formula, space group, system, method, density of states within about 0.2 eV of the Fermi level [states/eV per atom]
monoclinic Pd5Ag7(100) slab, C2/m, thickness t = 12.9 Å, optPBE-vdW, 0.424
tetragonal Mg4IrCu(101) slab, P4/mmm, thickness t = 9.1 Å, vdW-DF, 0.376